## Ti₂AlC (space group P6₃/mmc), diffusion of interstitial phosphorus
r2SCAN+rVV10 on rescaled r2SCAN geometries results
remark: not checked against measurements
migration energy for three-dimensional diffusion excluding zero-point energy: 5.75 eV
migration energy Em for three-dimensional diffusion including r2SCAN ZPE: 5.75 eV

## tantalum disilicide (space group P6₂22), diffusion of interstitial oxygen
RPBE on rescaled r2SCAN geometries results
remark: not checked against measurements; reaching this path from the most stable site may cost more
migration energy for three-dimensional diffusion excluding zero-point energy: 0.53 eV
migration energy Em for three-dimensional diffusion including r2SCAN ZPE: 0.52 eV

## Mo3Al (space group Pm-3n), He migration by the interstitial mechanism
PBEsol on rescaled r2SCAN geometries results
remark: not checked against measurements
migration energy for three-dimensional diffusion excluding zero-point energy: 0.24 eV
migration energy Em for three-dimensional diffusion including r2SCAN ZPE: 0.23 eV

## Ta₅N₆ (space group P6₃/mcm), diffusion of interstitial fluorine
RPBE on rescaled r2SCAN geometries results
remark: not checked against measurements; the real crystal is probably full of vacancies, unlike this ideal one
migration energy for three-dimensional diffusion excluding zero-point energy: 3.21 eV
migration energy Em for three-dimensional diffusion including r2SCAN ZPE: 3.22 eV

## palladium silicide (space group P6̄2m), diffusion of interstitial helium
PBEsol on rescaled r2SCAN geometries results
remark: not checked against measurements
migration energy for three-dimensional diffusion excluding zero-point energy: 1.92 eV
migration energy Em for three-dimensional diffusion including r2SCAN ZPE: 1.92 eV

## trinickel aluminide (space group Pm3̄m), diffusion of interstitial bromine, pathway passes through substitutional Br on the Ni site, with the Ni atom kicked out
DFT (r2SCAN) results
remark: not checked against measurements; run without spin, though r2SCAN would give the crystal moments; the small cell strains the interstitial, raising its energy; the small cell strains the saddle, raising its energy
migration energy for three-dimensional diffusion excluding zero-point energy: 0.76 eV
ZPE-corrected migration barrier for 3D diffusion: 0.75 eV